DFT results

MgMo2O4 (Fd-3m) was studied in r²SCAN+U+rVV10, where its shear modulus equals 41 GPa and its Young's modulus equals 113 GPa.
CsCuO (Cmcm) was studied in r²SCAN+U, where its shear modulus equals 7 GPa and its Young's modulus equals 20 GPa.